Calculated properties

According to DFT-r2SCAN, NaCo2CrS4 (P3m1) has an atomic volume of 17.9 Å³ per atom. According to DFT-PBE, K3VSe4 (Cmc21) has an E_f of -1.05 eV per atom. At the DFT-r2SCAN level, Li2Ni3MnO8 (R-3m) shows an E_f of -1.56 eV per atom. According to r2SCAN+U, VTeCl6 (P-31m) has an atomic volume of 29.3 Å³ per atom.